DFT results

GaSb (F-43m), recoiling Ga atom, bonded to 4 Sb, 144-atom cell at 0 K, kicked along [0.34 0.92 -1], 49° from pointing at a bonded neighbour, on a line that passes 1.1 Å from the Ga atom 4.2 Å ahead, one trajectory after a recoil of 6.91 eV | r2SCAN molecular dynamics | number of vacant Ga sites left 1 | number of vacant Sb sites left 0.00 | number of atoms left out of place (interstitial, shifted or on another element's site) 1 | number of atoms that took a like atom's site 0.00 | final distance of the struck atom from its site 5.2 Å